DFT results

Bi7GaO32Sb8 (space group C2, #5) by r2SCAN -> calculated band gap 3.0 eV
thallium tin sulfide TlSnS3 (space group P-1, #2) by r2SCAN+rVV10 -> calculated band gap 1.4 eV
Mn2FeZnN (space group P4/mmm), (100) surface by RPBE (remark: on the MnZn side of (100), next to Mn and Zn) -> RPBE energy of N2 fragments coadsorbed on neighboring sites 1.54 eV
Tm3Mg2Al (space group P-3m1), (10-11) surface by r2SCAN -> surface energy 1.2 J/m^2
CuZn2AlS4 (space group I-42m) by r2SCAN -> ε_elec from r2SCAN 5.72
Hf3OSi (space group Cmcm, #63), (041) facet by r2SCAN+rVV10 -> surface energy 2.3 J/m^2
B2Ni5O10Zr (space group Pmc2_1, #26), neutral O vacancy defect by r2SCAN+U -> net magnetic moment of the vacancy supercell relative to the pristine supercell 0.00 μB
monoclinic O6WY2 by HSE06 -> calculated min. direct gap 4.89 eV
lanthanum molybdenum oxide La2Mo3O12 (space group C2/c, #15) by r2SCAN -> depth of the in-gap state of the self-trapped hole 2.73 eV, EST(h⁺) 0.941 eV
jeppeite (K2O13Ti6) (space group C2/m, #12) by HSEsol -> calculated min. direct gap 4.66 eV, theoretical density 3.68 g/cm³, ΔE vs. competing phases -20 meV/atom [expt.: band gap 3.5 eV (powder), density 3.3 g/cm³ (single crystal, whisker)]
bismuth molybdenum oxide Bi14MoO24 (space group P1, #1) by HSE06 -> calculated min. direct gap 3.86 eV
MgAg6Zn6 (space group Immm) by r2SCAN -> theoretical density 8.40 g/cm³, ΔE vs. competing phases 9 meV/atom, E_coh 2.20 eV/atom, total DOS at the Fermi energy 0.27 per eV per atom
CdI2-type Te2Ti by vdW-DF-cx -> formation enthalpy -0.7 eV/atom [expt.: formation enthalpy -50.9 kcal/mol]
B2 AgSc (space group Pm-3m, #221) by r2SCAN -> bulk modulus B0 89 GPa
AsScTe (space group Pnma, #62), (101) facet by HSE06, as a correction to r2SCAN+rVV10 -> HSE06 E_vac − E_VBM at the most stable surface 4.36 eV, HSE06 electron affinity 3.81 eV
lanthanum aluminum oxide La3AlO6 (space group Cmc2_1, #36) by G₀W₀@r2SCAN -> calculated fundamental band gap from G₀W₀ 6.87 eV
NiFe2O4 (space group P4122) by r2SCAN+U+rVV10 -> calculated min. direct gap 2.46 eV
AsGe3P2 (space group C2/m, #12), scheme: MBD-FI, parts: layers by the tool for HSE06 with many-body dispersion -> exfoliation energy per unit area from dispersion-uncorrected HSE06 -3.0 meV/Å^2
ScNb2Al4 intermetallic (space group I4/mmm, #139), (001) facet by PBEsol -> surface energy 2.0 J/m^2
hafnium tantalum carbide HfTa2C2 (space group Immm, #71), (001) facet by r2SCAN -> surface energy 3.0 J/m^2
AlAsCdSe (space group R3m, #160) by r2SCAN+rVV10 -> formation enthalpy -0.4 eV/atom
YIrCd2 intermetallic (space group Cmcm, #63) by RPBE (remark: +0.59 eV on another face) -> DFT (RPBE) adsorption energy for N* 0.01 eV
copper scandium vanadium oxide Cu18Sc17VO36 (space group P-3m1, #164) by r2SCANh (remark: the magnetic order is undecided) -> magnetization M 0.0 μ_B/atom
Th8Pd30Zn2N (space group P4/mmm), no spin by r2SCAN -> V/N 17 A^3/atom
molybdenum boride Mo3B2 (space group P4/mbm, #127) by r2SCAN -> elongation of the Wulff shape 1, flatness of the minimum-surface-energy crystal shape 1.04, largest {hkl} Wulff area fraction 44 %, Wulff-averaged surface energy 2.94 J/m^2, energy of formation for a particle 5 nanometres in size -0.136 eV/atom, degree of sphericity of the equilibrium crystal habit 0.95
monoclinic GaTe (space group C2/m), interstitial Co by the study of a defect in HSE06 (with r2SCAN+rVV10's lattice and size correction) -> donor level below the CBM (HSE06) 0.67 eV, HSE06 defect acceptor level above the VBM 1.54 eV, distance of the deepest charge transition level from the closer band edge, calculated with HSE06 0.67 eV
zinc indium tin oxide ZnIn2SnO6 (space group Ibca, #73), gap: HSE06, wavelength: 589, thickness: 500 by r2SCAN with independent particles and HSE06's gap, at long wavelengths -> static refractive index in the independent-particle approximation 1.96, static birefringence Δn (IPA) 0.005
MgPd8Zn2 intermetallic (space group C2/m, #12) by r2SCAN -> theoretical density 10.32 g/cm³, ΔE vs. competing phases 18 meV/atom, E_coh 3.83 eV/atom, total DOS at the Fermi energy 0.45 per eV per atom
Ni15InSi8O32 (space group Cm) by r2SCAN+U -> theoretical density 5.40 g/cm³, ΔE vs. competing phases 51 meV/atom
Ag2BGaSe4 (space group I-4, #82) by G₀W₀@r2SCAN -> calculated fundamental band gap from G₀W₀ 2.06 eV
Ti5Al2C3 (space group R-3m), (01-15) surface by PBEsol -> surface energy 2.3 J/m^2
copper tin antimonide CuSn2Sb3 (space group R3m, #160), element: Sn by r2SCAN+rVV10 -> range of ¹¹⁹Sn Mössbauer isomer shifts across sites 0.07 mm/s, ΔEQ(¹¹⁹Sn) 0.19 mm/s